According to optB88-vdW//rev-vdW-DF2, the reaction Ru(dmbd)(CO)3* → Ru(dmbd)(CO)2* + CO* on Ru(0001) precovered with 10.1 H per nm² (1.59 nm² cell, dmbd: 2,3-dimethylbutadiene) (remark: the same calculation in rev-vdW-DF2 missed its lab check on clean surfaces' barriers; the search may have missed a lower arrangement of the layer) has an energy barrier for the surface reaction from the adsorbed initial state of 0.17 eV, a transition-state energy referenced to the vapor-phase reactant of -2.87 eV and a change in transition-state energy from the clean surface, with both energies relative to the gas of 0.49 eV.
According to r²SCAN+rVV10//rev-vdW-DF2, N(CH$_{3}$)$_{2}$(a) → CH$_{3}$NCH$_{2}$(a) + H(a) on the Mo(321) facet (remark: the same calculation in rev-vdW-DF2 missed its lab check) has an energy barrier for the surface reaction from the adsorbed initial state of 0.48 eV.
At the RPBE//rev-vdW-DF2 level, the reaction Al(CH3)* → Al* + CH3* on Rh(211) shows an energy barrier for the surface reaction from the adsorbed initial state of 0.55 eV.